Computed values

compound & symmetry & case & theory & remark & result \\
\hline
MgLiRbF$_{4}$ & No. 123 & at 2 gigapascals & r2SCAN meta-GGA & doubtful & hole eff. mass (directional harmonic avg.) 3.699 m_0 \\
Hg$_{5}$S$_{3}$Se$_{2}$ & No. 119 & - & Stillinger-Weber (force field) & - & arithmetic mean of the Voigt and Reuss shear moduli 21.76 GPa; E$_{VRH}$ 58.33 GPa; single-crystal elastic constant C11 92.98 GPa; single-crystal elastic constant C12 40.16 GPa; single-crystal elastic constant C13 50.09 GPa; single-crystal elastic constant C33 82.53 GPa \\